Calculated properties

β-silicon nitride, S dopant on a N site (S$_\text{N}$), N site type: 3 × Si at mean 1.73 Å, spin polarization 1 μB at q = 0 and 0 μB at q = -1 by hybrid DFT (HSE06) (remark: one charge is never the lowest (negative U)) => (0/-) defect level above the top of the valence band 3.65 eV, (0/-) defect level below the bottom of the conduction band 2.11 eV
clean TiN(100), reaction [C4H9O3P]H* + MoF6 → [C4H9O3P]MoF5* + HF at a full inhibitor layer of butylphosphonic acid (bound by BuPO3H2 → PC4H10O3* + ½ H2; 5.6 per nm²), less one molecule per cell,, A = 1.78 nm² per cell by r2SCAN+rVV10 (remark: not checked against measurements; from a constrained structure, not a true saddle; the top may be a constrained point on the way into the layer) => saddle-point energy relative to the isolated reactants -1.67 eV
non-crystalline In–Ga–Zn oxide with [In]:[Ga]:[Zn] = 2:1:2, O atom (bonded to 3 In and 1 Zn at 2.00 to 2.39 Å), pristine structure from quench run 4 by LAK on r2SCAN geometries (remark: such values missed their lab check; a learned potential made the glass) => electric quadrupole coupling constant C_Q of the O-17 nucleus 1.93 MHz
Cl on O's site in amorphous Ga-Zn oxide (Ga:Zn = 1:1), at an O site originally bonded to Ga at 1.84 Å, Ga at 1.86 Å, Zn at 1.94 Å, Fermi level at the conduction band minimum, against ½Cl2 and ½O2 by DFT (r2SCAN) (remark: a learned potential made the glass; not checked against measurements; one site in one model) => formation energy at charge +1 2.12 eV
B-doped 4H-SiC (P6₃mc, 1.0×10²¹ cm⁻³, 2.08% of C sites substituted), periodically repeated neutral dopants, k site coordinated by 4 Si, r2SCAN lattice constants of the pristine host, site symmetry 3m, no SOC by LAK on r2SCAN geometries (remark: not checked against measurements; another form is close in energy, and other methods may prefer it) => hole Fermi energy E$_{v}$ − E$_{F}$ of the undoped host at equal hole density in the rigid-band approximation 0.165 eV, DOS at the Fermi level in the rigid-band approximation (undoped host, same hole density) 9.2e+21 per eV per cm³
NH$_{3}$-aided reaction of liquid water with Si(SiH$_{3}$)$_{3}$-Br (a cluster model of silicon after a halogen etch) that breaks the Si-Br bond, direct reaction in 1 M etchant without forming an adduct, 3 extra explicit solvent waters by ωB97M-V/SMD//B3LYP-D4 (remark: this method missed its lab check) => ΔG of the reactant complex vs. separated reactants (25 °C) 28.0 kJ/mol, ΔG of the product complex vs. separated reactants (25 °C) -45.3 kJ/mol
amorphous Al$_{2}$O$_{3}$ with 7.2 OH/nm², reaction MeSO3H → O3SMe* + H* (by O-H scission; MeSO3H = methanesulfonic acid), A = 1.11 nm² per cell by optB88-vdW//r2SCAN+rVV10 (remark: not checked against measurements; one patch of a glass that a learned potential made; the slab has a lower form) => reaction energy before product desorption, relative to the separated reactants -1.63 eV
gaseous AsH2(NHtBu), name: (tert-butylamino)arsine by ωB97M-V without VV10//ωB97X-D3(BJ) (remark: not checked against measurements) => mean static electronic polarizability ⟨α⟩ 13.6 Å³
gaseous InMe(OAc), name: (acetato)(methyl)indium by binary-encounter-Bethe (BEB) theory on Hartree-Fock orbitals with an ωB97M-V threshold (remark: not checked against measurements) => k$_{iz}$ (Maxwellian, T$_{e}$ = 2 eV) 4.7e-16 m³/s, k$_{iz}$ (Maxwellian, T$_{e}$ = 3 eV) 2.9e-15 m³/s, k$_{iz}$ (Maxwellian, T$_{e}$ = 5 eV) 1.7e-14 m³/s, k$_{iz}$ (Maxwellian, T$_{e}$ = 10 eV) 8.6e-14 m³/s
hydroxylated α-cristobalite SiO$_{2}$(101) with 4.9 single silanols per nm², reaction O-WF5* + H2O → O-WF4(OH)* + HF (co-reactant's ligand exchange; following O-H* + WF6 → O-WF5* + HF; the grafted W is bonded to one O of the surface), A = 1.63 nm² per surface cell by r2SCAN+rVV10 => lower bound on the size of the imaginary frequency along the reaction coordinate at the TS 28 cm-1
La_Al in a-Al$_{2}$O$_{3}$ between molybdenum electrodes with (110) surfaces, 5.6 angstrom from the electrode's outer atomic plane at interface no. 1, inside non-crystalline Al$_{2}$O$_{3}$, bonding partners 4 O, 8.9×10¹³ per square centimetre by LAK (remark: one site in one model) => defect-induced gain in Bader electrons of the electrode -0.17, lanthanum Bader charge 2.16 e
gas-phase reaction Ge(NMe2)3(OH) → Ge(NMe2)3 + OH by r2SCAN-D4//PBE0-D3(BJ) (remark: not checked against measurements) => BDE at 298 K 396.9 kJ/mol